{"compound": "VZn15", "space_group": "P-6m2", "method": "r2SCAN meta-GGA", "elastic constant (C11) [GPa]": 135, "elastic constant (C12) [GPa]": 73.2, "elastic constant (C13) [GPa]": 69.4, "elastic constant (C33) [GPa]": 166, "elastic constant (C44) [GPa]": 35.8}